Calculated properties

When the aqueous species Cd(C₆H₅O₇)(H₂O)₅⁻ (capped trigonal prismatic, singlet, ligand bound by 1 alcohol OH and 1 carboxyl O, protonated at coordinated alcohol O; ligand, in any protonation state: citrate) is calculated with B3LYP-D4/C-PCM with 12 explicit outer waters, the Cd–O(ligand carboxyl) bond distance (mean) is 2.262 Å, the mean bond length from Cd to the ligand's alcohol OH is 2.564 Å, the average Cd–O distance to the coordinated water molecules is 2.403 Å, the count of donated hydrogen bonds to outer-sphere water is 7 and the number of hydrogen bonds accepted from outer-sphere water molecules is 11.